First-principles data

## double perovskite Ba2ScSbO6, Ge(Sb) center, substituted fraction x = 1/4
optB86b-vdW results
remark: doubtful
M_tot per cell: 0.304 Bohr magnetons
largest single-site spin moment (m_max): 0.018 Bohr magnetons

## ScVO3 (Pnma), neutral F interstitial, 40-atom cell
DFT-r2SCAN results
M_tot per cell: 15 Bohr magnetons
largest single-site spin moment (m_max): 1.647 Bohr magnetons

## In2Al4P5Sb (P3m1, No. 156), Al(i)^{0} center, 36-atom supercell
DFT-HSE06 results
remark: doubtful
M_tot per cell: 0.500 Bohr magnetons
largest single-site spin moment (m_max): 0.090 Bohr magnetons

## Cd2MnSbO6 (C2/m, No. 12), Hg(Cd) center, substituted fraction x = 1/8
DFT-r2SCAN results
remark: not the ground state
M_tot per cell: 16 Bohr magnetons
largest single-site spin moment (m_max): 3.463 Bohr magnetons

## InAl3B2As6 (P1), Si substituting for B (site 1 of 2), 1 in 4
MS1 results
remark: doubtful
M_tot per cell: 0.328 Bohr magnetons
largest single-site spin moment (m_max): 0.052 Bohr magnetons

## BaTiO3 (P21/m, No. 11), Cs(Ba) center, substituted fraction x = 1/6
DFT-r2SCAN results
M_tot per cell: 1 Bohr magnetons
largest single-site spin moment (m_max): 0.469 Bohr magnetons

## chalcopyrite CuGaSe2, Cr(Cu) center, substituted fraction x = 1/8
r²SCAN+rVV10 results
M_tot per cell: 4.999 Bohr magnetons
largest single-site spin moment (m_max): 3.946 Bohr magnetons

## TiCrAs (P-62m), Al substituting for As (next to 6 Cr and 3 Ti), 1 in 9
DFT (LDA) results
remark: doubtful
M_tot per cell: 0.000 Bohr magnetons